Computed values

Calculations on Sb2XeF14 (P-1) with r2SCAN+rVV10 yield an E above hull of 12 meV per atom, an E_coh of 3.02 eV per atom, a density ρ of 4.35 g/cm3 and a formation energy per atom including spin-orbit coupling of -1.961 eV per atom. Measurements on it find a density of 3.98 g/cm³ (single crystal, calculated from X-ray cell, X-ray diffraction).